Compound	Space group	Theory	Result
Sc₄Pt₂Zn₃	P3̄m1	DFT (r2SCAN)	interband contribution to ε_2 at 0.5 eV 73; interband contribution to ε_2 at 0.75 eV 48; interband contribution to ε_2 at 1 eV 41; interband contribution to ε_2 at 1.25 eV 37; interband contribution to ε_2 at 1.5 eV 27; interband contribution to ε_2 at 2 eV 13
Zr₄Zn	I4/m	DFT (r2SCAN)	avg. Bader charge (Zr) 0.30 e; avg. Bader charge (Zn) -1.17 e
La2Au3InGe4	P-4m2	DFT (r2SCAN)	computed band gap with SOC 0.00 eV
VRhAs	P6̄2m	DFT (r2SCAN)	DOS(E_F) 0.15 per eV per atom
Mn2Pd3Pt2	C2/m	DFT (r2SCAN)	NN Mn–Pd separation 2.72 angstrom; shortest Pt–Pt bond length 2.72 angstrom; NN Pd–Pt separation 2.75 angstrom
SrAg₆Al₂	P4/mmm	DFT (r2SCAN)	electric field gradient V_zz at Sr 0.30 ×10²¹ V/m²; EFG asymmetry parameter η at the Sr site 0.00; Sr quadrupolar coupling magnitude 2.22 MHz; max. NQR freq. (Sr) 0.370 MHz; electric field gradient V_zz at Al -0.28 ×10²¹ V/m²; EFG asymmetry parameter η at the Al site 0.00
Y₄CO₃	P2/c	hybrid DFT (HSE06)	computed VBM–CBM gap 0.0 eV
calcium hafnium oxide (CaHfO₃)	P4/mbm	r2SCAN shifted to the HSE06 gap	energy at which direct absorption first reaches 1 per micrometre 5.80 eV; computed absorption edge offset above E_g 0.52 eV; energy at which direct absorption first reaches 10 per micrometre 6.24 eV; α_direct at λ = 589 nm 0.00 per μm; η_max of an ideal 0.5 μm thick solar cell (direct transitions only) 0.0 %
Ba₃Cu₂Fe₂O₅Se₂	I4/mmm	DFT (r2SCAN)	energy offset ΔE to the next same-spin valence band 0.00 eV
TiFeCuGa	F4̄3m	DFT (r2SCAN)	reflectivity at 450 nm 49 %; reflectivity at 550 nm 46 %; reflectivity at 633 nm 44 %; reflectivity at 650 nm 45 %
Sr2Pt4Al3	Cmce	DFT (r2SCAN)	reflectivity at 450 nm 47 %; reflectivity at 550 nm 51 %; reflectivity at 633 nm 58 %; reflectivity at 650 nm 60 %
CsRb₅Cl₆	C2/m	r2SCAN+rVV10	E_form -2.3 eV atom⁻¹